{"formula": "monoclinic InAtBr₂", "sg": "C2/m", "xc": "r2SCAN+SOC", "valence spin splitting [meV]": 0.00, "valence spin splitting coefficient α [eV Å]": 0.00, "conduction spin splitting [meV]": 0.00, "conduction spin splitting coefficient α [eV Å]": 0.00}
{"formula": "orthorhombic Sr₃PtP₂", "sg": "Pnma", "xc": "r2SCAN+SOC", "valence spin splitting [meV]": 0.00, "valence spin splitting coefficient α [eV Å]": 0.00, "conduction spin splitting [meV]": 0.00, "conduction spin splitting coefficient α [eV Å]": 0.00}
{"formula": "trigonal ZnPtTeO₆", "sg": "P3̄1c", "xc": "r2SCAN+SOC", "valence spin splitting [meV]": 0.00, "valence spin splitting coefficient α [eV Å]": 0.00, "conduction spin splitting [meV]": 0.00, "conduction spin splitting coefficient α [eV Å]": 0.00}
{"formula": "monoclinic KTlTeSe₄", "sg": "Cm", "xc": "r2SCAN+SOC", "valence spin splitting [meV]": 41, "conduction spin splitting [meV]": 31}
{"formula": "orthorhombic BaSrSnO₄", "sg": "Cmcm", "xc": "r2SCAN+SOC", "valence spin splitting [meV]": 0.00, "valence spin splitting coefficient α [eV Å]": 0.00, "conduction spin splitting [meV]": 0.00, "conduction spin splitting coefficient α [eV Å]": 0.00}
{"formula": "orthorhombic K₃Y(BO₃)₂", "sg": "Pnnm", "xc": "r2SCAN+SOC", "valence spin splitting [meV]": 0.00, "valence spin splitting coefficient α [eV Å]": 0.00, "conduction spin splitting [meV]": 0.00, "conduction spin splitting coefficient α [eV Å]": 0.00}
{"formula": "monoclinic Tl₅ScS₄", "sg": "C2/m", "xc": "r2SCAN+SOC", "valence spin splitting [meV]": 0.00, "valence spin splitting coefficient α [eV Å]": 0.00, "conduction spin splitting [meV]": 0.00, "conduction spin splitting coefficient α [eV Å]": 0.00}
{"formula": "monoclinic NaGeSbO₅", "sg": "C2/c", "xc": "r2SCAN+SOC", "valence spin splitting [meV]": 0.00, "valence spin splitting coefficient α [eV Å]": 0.00, "conduction spin splitting [meV]": 0.00, "conduction spin splitting coefficient α [eV Å]": 0.00}
{"formula": "monoclinic Na₃CeCl₇", "sg": "Cm", "xc": "r2SCAN+SOC", "valence spin splitting [meV]": 0.00, "conduction spin splitting [meV]": 12}
{"formula": "triclinic C₂₉H₃₃BNO₂P", "sg": "P1", "xc": "r2SCAN+SOC", "valence spin splitting [meV]": 0.00, "conduction spin splitting [meV]": 0.00}
{"formula": "C28H29NO5", "sg": "P1", "xc": "r2SCAN+SOC", "valence spin splitting [meV]": 0.00, "conduction spin splitting [meV]": 0.00}
{"formula": "triclinic C₁₆H₁₆BeN₂O₃", "sg": "P1̄", "xc": "r2SCAN+SOC", "valence spin splitting [meV]": 0.00, "valence spin splitting coefficient α [eV Å]": 0.00, "conduction spin splitting [meV]": 0.00, "conduction spin splitting coefficient α [eV Å]": 0.00}
{"formula": "monoclinic Sr₄AsCl₅", "sg": "C2/m", "xc": "r2SCAN+SOC", "valence spin splitting [meV]": 0.00, "valence spin splitting coefficient α [eV Å]": 0.00, "conduction spin splitting [meV]": 0.00, "conduction spin splitting coefficient α [eV Å]": 0.00}
{"formula": "triclinic C₉H₁₂O₃", "sg": "P1̄", "xc": "r2SCAN+SOC", "valence spin splitting [meV]": 0.00, "valence spin splitting coefficient α [eV Å]": 0.00, "conduction spin splitting [meV]": 0.00, "conduction spin splitting coefficient α [eV Å]": 0.00}
{"formula": "monoclinic Ba₆RhAs₂Br₃", "sg": "C2/m", "xc": "r2SCAN+SOC", "valence spin splitting [meV]": 0.00, "valence spin splitting coefficient α [eV Å]": 0.00, "conduction spin splitting [meV]": 0.00, "conduction spin splitting coefficient α [eV Å]": 0.00}
{"formula": "trigonal Ta₃SIBr₆", "sg": "P3m1", "xc": "r2SCAN+SOC", "valence spin splitting [meV]": 24, "valence spin splitting coefficient α [eV Å]": 0.08, "conduction spin splitting [meV]": 19, "conduction spin splitting coefficient α [eV Å]": 0.12}
{"formula": "rhombohedral CaHgCl₂", "sg": "R3̄m", "xc": "r2SCAN+SOC", "valence spin splitting [meV]": 0.00, "valence spin splitting coefficient α [eV Å]": 0.00, "conduction spin splitting [meV]": 0.00, "conduction spin splitting coefficient α [eV Å]": 0.00}
{"formula": "orthorhombic K₂YF₅", "sg": "Pnma", "xc": "r2SCAN+SOC", "valence spin splitting [meV]": 0.00, "valence spin splitting coefficient α [eV Å]": 0.00, "conduction spin splitting [meV]": 0.00, "conduction spin splitting coefficient α [eV Å]": 0.00}
{"formula": "triclinic AlSn₄Se₆", "sg": "P1", "xc": "r2SCAN+SOC", "valence spin splitting [meV]": 97, "conduction spin splitting [meV]": 0.00, "conduction spin splitting coefficient α [eV Å]": 0.15}
{"formula": "RbIO2Cl2", "sg": "Cmcm", "xc": "r2SCAN+SOC", "valence spin splitting [meV]": 0.00, "valence spin splitting coefficient α [eV Å]": 0.00, "conduction spin splitting [meV]": 0.00, "conduction spin splitting coefficient α [eV Å]": 0.00}
{"formula": "Rb2GeTeO6", "sg": "R3", "xc": "r2SCAN+SOC", "valence spin splitting [meV]": 2, "conduction spin splitting [meV]": 0.00}
{"formula": "tetragonal Ca₂MgPN", "sg": "P4/mmm", "xc": "r2SCAN+SOC", "valence spin splitting [meV]": 0.00, "valence spin splitting coefficient α [eV Å]": 0.00, "conduction spin splitting [meV]": 0.00, "conduction spin splitting coefficient α [eV Å]": 0.00}
{"formula": "cubic FrYbCl₃", "sg": "Pm3̄m", "xc": "r2SCAN+SOC", "valence spin splitting [meV]": 0.00, "valence spin splitting coefficient α [eV Å]": 0.00, "conduction spin splitting [meV]": 0.00, "conduction spin splitting coefficient α [eV Å]": 0.00}
{"formula": "CsRbCeBr6", "sg": "P-31c", "xc": "r2SCAN+SOC", "valence spin splitting [meV]": 0.00, "valence spin splitting coefficient α [eV Å]": 0.00, "conduction spin splitting [meV]": 0.00, "conduction spin splitting coefficient α [eV Å]": 0.00}